* sodium lanthanum titanate (NaLaTi₂O₆) in Amm2: GGA-PBE lattice constant a 7.856 Å, lattice constant b 5.515 Å, lattice constant c 5.531 Å, density 4.901 g/cm³, mean distance to the nearest neighbour 2.052 Å, shortest distance from Ti to its first shell of neighbours 1.893 Å
* CoNi4Si10 in I4/m, at 5 GPa: r²SCAN lattice constant a 8.383 Å, lattice constant c 5.304 Å, density 5.120 g/cm³, mean distance to the nearest neighbour 2.285 Å, shortest distance from Si to its first shell of neighbours 2.283 Å, longest distance from Si to its first shell of neighbours 2.304 Å
* willemite-II trisilicon tetranitride, at 20 GPa: GGA-PBE lattice constant a 6.338 Å, density 3.660 g/cm³, mean distance to the nearest neighbour 1.718 Å, shortest distance from Si to another atom 1.718 Å [experiment: Si3N4 (β, P63/m) at ambient pressure: density = 3.2 g/cm³ (whisker)]
* MoReSe₄, nanosheet: GGA-PBE lattice constant a 3.245 Å, lattice constant b 5.779 Å, mean distance to the nearest neighbour 2.523 Å, height between the outermost atoms 3.578 Å, shortest distance from Mo to its first shell of neighbours 2.542 Å, longest distance from Mo to its first shell of neighbours 2.606 Å
* NbZr₂CN₂ in P3m1, at 6 GPa: GGA-PBE lattice constant a 3.212 Å, lattice constant c 7.822 Å, density 7.495 g/cm³, mean distance to the nearest neighbour 2.247 Å, mean distance from the Nb site to its 6 nearest neighbours 2.242 Å
* TlFeVF6 in Imma: PBE+U lattice constant a 7.308 Å, lattice constant b 7.663 Å, lattice constant c 10.70 Å
* In2Ga2SSe3 in P3m1, +3% biaxial strain in the (0001) plane: PBE+D3(BJ) lattice constant a 3.969 Å, lattice constant c 15.97 Å, density 4.863 g/cm³, mean distance to the nearest neighbour 2.567 Å, shortest distance from S to its first shell of neighbours 2.553 Å, longest distance from S to its first shell of neighbours 2.553 Å
* Cu₃Sn in P3̄m1, at 2 GPa: LDA lattice constant a 2.944 Å, lattice constant c 7.626 Å, density 8.976 g/cm³, mean distance to the nearest neighbour 2.486 Å, mean distance from the Sn site to its 12 nearest neighbours 2.822 Å [experiment: Cu3Sn (orthorhombic Cu3Ti type, Pmmn) at ambient pressure: density = 8.9 g/cm³]
* AgNi₂Al in F4̄3m, at 12 GPa: GGA-PBEsol lattice constant a 5.760 Å, density 8.767 g/cm³, mean distance to the nearest neighbour 2.494 Å, shortest distance from Ni to its first shell of neighbours 2.494 Å, longest distance from Ni to its first shell of neighbours 2.494 Å, change in volume -5.956 %
* Ni₂GeSi in Pmn2₁, +1% biaxial strain in the (001) plane: GGA-PBEsol lattice constant a 3.396 Å, lattice constant b 5.310 Å, lattice constant c 5.585 Å, density 7.192 g/cm³, mean distance to the nearest neighbour 2.303 Å, shortest distance from Si to its first shell of neighbours 2.261 Å
* NbW₃S₇Se in Pm, +1% biaxial strain in the (001) plane: PBE+D3(BJ) lattice constant a 5.614 Å, lattice constant b 3.239 Å, lattice constant c 12.03 Å, density 7.195 g/cm³, mean distance to the nearest neighbour 2.428 Å, shortest distance from W to its first shell of neighbours 2.409 Å
* KLaPt₂Sb₂ in Pmm2: GGA-PBE lattice constant a 4.495 Å, lattice constant b 4.592 Å, lattice constant c 7.874 Å, density 8.293 g/cm³, mean distance to the nearest neighbour 2.878 Å, shortest distance from K to its first shell of neighbours 3.462 Å
* Mn₃Fe₃Ni₄ in P4/mmm: GGA-PBEsol (remark: doubtful) lattice constant a 2.439 Å, lattice constant c 17.71 Å, density 8.939 g/cm³, mean distance to the nearest neighbour 2.437 Å, shortest distance from Fe to its first shell of neighbours 2.431 Å, longest distance from Fe to its first shell of neighbours 2.493 Å
* InGa₂P₂As in Imm2, +1.2% uniaxial strain along [100]: GGA-PBEsol lattice constant a 4.027 Å, lattice constant b 3.995 Å, lattice constant c 16.96 Å, density 4.760 g/cm³, mean distance to the nearest neighbour 2.422 Å, shortest distance from Ga to its first shell of neighbours 2.390 Å
* Zr₄CN₃ in Pm3̄m, at 7.5 GPa: GGA-PBEsol lattice constant a 4.540 Å, density 7.431 g/cm³, mean distance to the nearest neighbour 2.270 Å, mean distance from the Zr site to its 6 nearest neighbours 2.270 Å
* BaSrHfTiO₆ in F4̄3m: GGA-PBEsol lattice constant a 8.067 Å, density 6.925 g/cm³, mean distance to the nearest neighbour 2.153 Å
* NbMoS4, sheet: GGA-PBE lattice constant a 3.276 Å, lattice constant b 5.683 Å, mean distance to the nearest neighbour 2.432 Å, height between the outermost atoms 3.124 Å
* Na₂AsF in P6̄m2, at 5 GPa: GGA-PBEsol lattice constant a 3.915 Å, lattice constant c 10.64 Å, density 3.292 g/cm³, mean distance to the nearest neighbour 2.474 Å, mean distance from the As site to its first shell of neighbours 2.340 Å
* HfVO₄ in Cmmm, -1.5% biaxial strain in the (001) plane: GGA-PBEsol lattice constant a 6.429 Å, lattice constant b 6.490 Å, lattice constant c 3.119 Å, density 7.488 g/cm³, mean distance to the nearest neighbour 1.938 Å, shortest distance from V to its first shell of neighbours 1.883 Å
* Ge₅SiC₂ in R3m, -1% biaxial strain in the (0001) plane: GGA-PBEsol lattice constant a 3.544 Å, lattice constant c 36.09 Å, density 5.269 g/cm³, mean distance to the nearest neighbour 2.116 Å, shortest distance from C to its first shell of neighbours 1.983 Å, longest distance from C to its first shell of neighbours 2.132 Å
* LaCo₉Zn₂ in R3̄m: GGA-PBE lattice constant a 4.899 Å, lattice constant c 23.23 Å
* Cs₂FeNiF₆ in R3m: PBE+U lattice constant a 6.273 Å, lattice constant c 29.87 Å
* Ga₆AlP₃As₄ in R3m: GGA-PBEsol lattice constant a 3.937 Å, lattice constant c 67.53 Å, density 4.605 g/cm³, mean distance to the nearest neighbour 2.395 Å
* In2PAs in P-4m2: GGA-PBE lattice constant a 4.296 Å, lattice constant c 6.071 Å, density 4.974 g/cm³, mean distance to the nearest neighbour 2.615 Å